At the r²SCAN+rVV10 level, orthorhombic Bi (Pbcm, no. 57) shows a net spin moment of 0.0 μ_B/atom.
At the r²SCAN+D4 level, 1T-ZrS2 (P-3m1, no. 164) shows a mean atomic volume of 23 Å^3/atom.
At the r2SCAN level, RhPd2H5 (I-4m2) (remark: metallic, and in good metals electrons carry most of the heat) shows a Debye sound velocity of 2.18 km/s, a maximum sound velocity over all directions of 5.05 km/s, a slowest speed of sound in any crystal direction of 1.80 km/s, a polycrystalline acoustic impedance of 43.2 MRayl and a minimum lattice thermal conductivity at 300 K (Cahill model) of 1.09 W/mK.
According to r²SCAN+rVV10, Mg3MnO4 (Pmmn) has a ΔH_f of -2.7 eV per atom.
At the r2SCAN level, Rb (Fm-3m) shows a net spin moment of 0.0 μ_B/atom.
At the r²SCAN+U+rVV10 level, orthorhombic MnInBr3 (Pnma, no. 62) shows a mean atomic volume of 28 Å^3/atom.
According to r2SCAN, monoclinic As2SeS2 (Cm, no. 8) has a crystal density of 3.28 g cm⁻³, an E_hull (compound itself excluded from the hull) of 24 meV per atom and an energy of cohesion of 2.97 eV per atom.
According to HSE06, orthorhombic Cd3MnTe4 (Pmn21, no. 31) has a net spin moment of 0.0 μ_B/atom.
At the HSE06 with 10% exact exchange level, rhombohedral SrOs2O6 (R32, no. 155) (share: 10) shows an energy gap E_g from HSE06 with a mixing parameter of 10% of 0.60 eV.
According to r2SCAN, cubic GdBi (Fm-3m, no. 225) has a maximum local magnetic moment of 7.10 μB, a volume magnetization μ_0M of 0.00 T, a magnitude of the spin polarisation P at the Fermi energy of 0.0 % and an energetic preference for ferromagnetism over the lowest-lying alternative ordering of -11 meV per magnetic atom.
At the r2SCAN level, hexagonal Zr5Bi3Se (P63/mcm, no. 193) (spin-paired calculation) shows a ΔH_f of -0.7 eV per atom.
According to r2SCAN, orthorhombic Tc2MnB3 (Cmcm, no. 63) has a compression modulus of 293 GPa.
According to r2SCAN, orthorhombic MgMnSnSe4 (Imma, no. 74) has a crystal density of 4.95 g cm⁻³, an E_hull (compound itself excluded from the hull) of 26 meV per atom and an energy of cohesion of 3.46 eV per atom.
According to r2SCAN, hexagonal Sr3MnN3 (P63/m, no. 176) has a crystal density of 4.49 g cm⁻³, an E_hull (compound itself excluded from the hull) of -35 meV per atom, an energy of cohesion of 4.17 eV per atom and a density of states at the Fermi level of 0.45 per eV per atom.
At the r2SCAN level, orthorhombic Zr5Nb2O12 (Imm2, no. 44) shows a net spin moment of 0.0 μ_B/atom.
According to PBE, orthorhombic NaIrO3 (Cmcm, no. 63) has a mean atomic volume of 12 Å^3/atom.
At the r2SCAN level, orthorhombic U2WOs2 (Cmcm, no. 63) (spin-paired calculation) shows a computed E_g of 0.0 eV.
According to r²SCAN+rVV10, Na2ZnCl4 (I-42m) has a mean atomic volume of 29 Å^3/atom.
According to r2SCAN, CsKCrI4 (P42/mmc) has a computed direct gap E_g^dir of 2.02 eV.
At the r2SCAN level, orthorhombic GdIrPt (Imma, no. 74) shows a compression modulus of 193 GPa.
According to r2SCAN, tetragonal KFeH3 (P4/mmm, no. 123) has a crystal density of 2.94 g cm⁻³ and an energy of cohesion of 2.42 eV per atom.
At the r²SCAN+rVV10 level, chursinite (Hg3AsO4) shows a compression modulus of 43 GPa.
According to r2SCAN, AlVN2 (R-3m) has a crystal density of 5.09 g cm⁻³, an E_hull (compound itself excluded from the hull) of 190 meV per atom, an energy of cohesion of 5.76 eV per atom and a density of states at the Fermi level of 0.08 per eV per atom.
At the HSE06 level, monoclinic LuAgCu4S4 (P2/c, no. 13) shows a ΔH_f of -0.7 eV per atom.
According to optB86b-vdW, NaYBr4 (I41/a) has a net spin moment of 0.0 μ_B/atom.
According to r²SCAN+rVV10, tetragonal K2HgGeSe4 (I-42m, no. 121) has a ΔH_f of -0.8 eV per atom.
At the HSEsol level, BaSr4O5 (I4/m) shows a net spin moment of 0.0 μ_B/atom.
At the r2SCAN level, orthorhombic LaFe2H7 (Pmma, no. 51) shows a mean atomic volume of 8 Å^3/atom.
At the r2SCAN level, MnBe5 (F-43m) shows a net spin moment of 0.5 μ_B/atom.
According to PBE, hexagonal Zr2GaB2 (P-6m2, no. 187) has a ΔH_f of -0.8 eV per atom.
According to HSE06, trigonal Li4CuCl5 (P3m1, no. 156) has a computed E_g of 4.3 eV.
According to the free ion's multiplets, monoclinic EuSbO4 (P21/c, no. 14) has an effective magnetic moment of the free f ion at 300 K of 3.1 μB.